DFT results

compound  space group  functional  result  measured
MgIn2SeS3  P1  r2SCAN meta-GGA  calculated density 3.859 g cm⁻³; nearest-neighbor distance averaged over all atoms 2.482 Å; cell parameter a 5.691 Å; b 5.740 Å; c-axis length 6.894 Å; avg. distance from Se to its 3 NNs 2.589 Å  -
Fe3Mo3Pt2  R32  DFT (PBEsol)  calculated density 12.98 g cm⁻³; nearest-neighbor distance averaged over all atoms 2.466 Å; cell parameter a 6.973 Å; c-axis length 7.707 Å; average Fe-site bond length (14 nearest neighbors) 2.780 Å  -
Ta4WV  P4/mmm  r2SCAN meta-GGA  calculated density 15.71 g cm⁻³; nearest-neighbor distance averaged over all atoms 2.760 Å; cell parameter a 3.223 Å; c-axis length 9.759 Å; average V-site bond length (8 nearest neighbors) 2.740 Å  -
Y3Sc2In2N7  R-3m  r2SCAN meta-GGA  calculated density 6.189 g cm⁻³; nearest-neighbor distance averaged over all atoms 2.347 Å; cell parameter a 3.354 Å; c-axis length 56.52 Å; average In-site bond length (6 nearest neighbors) 2.355 Å  -
Zr2PdN  R3m  r2SCAN meta-GGA  calculated density 8.023 g cm⁻³; nearest-neighbor distance averaged over all atoms 2.408 Å; cell parameter a 3.228 Å; c-axis length 20.84 Å; average Zr-site bond length (3 nearest neighbors) 2.265 Å  -
GeTeSe  P3m1  DFT (PBEsol)  calculated density 6.545 g cm⁻³; nearest-neighbor distance averaged over all atoms 2.753 Å; avg. distance from Te to its 6 NNs 2.963 Å; avg. distance from Se to its 6 NNs 2.915 Å  GeTeSe (β): density = 5.2 g/cm³ (after shock compression)
Mg4ZnSe5  R3m  HSE06 hybrid DFT  calculated density 3.599 g cm⁻³; nearest-neighbor distance averaged over all atoms 2.542 Å; cell parameter a 4.171 Å; c-axis length 51.21 Å; average Se-site bond length (4 nearest neighbors) 2.557 Å  -
Ti3RuAl2  P4/mmm  DFT (PBEsol)  calculated density 5.363 g cm⁻³; nearest-neighbor distance averaged over all atoms 2.699 Å; cell parameter a 2.975 Å; c-axis length 10.45 Å; average Ru-site bond length (12 nearest neighbors) 2.725 Å  -